According to r2SCAN, Na7CN2 (R-3m) has a magnetic moment of 0.00 μB/atom.
According to r²SCAN with the gap of HSE06, with independent particles, NaLi11Ag6BiSb5 (P-4m2) has a film's extinction coefficient k at 365 nm of 2.45 and a film's refractive index n at 365 nm of 4.01.